Computed values

[PBEsol ΔSCF on r²SCAN geometries] InGaZnO4 [P2/m], W on In's site next to Zn on Ga's site, Ga and Zn ordered in rows, charge +2, on the In site with 6 O at 2.15 to 2.21 Å, atom: Zn with 5 O at 1.96 to 2.18 Å, part of the defect (remark: such values missed their lab check, which had only other elements): Zn 2p core-level binding energy shift from the defect-free crystal = 0.34 eV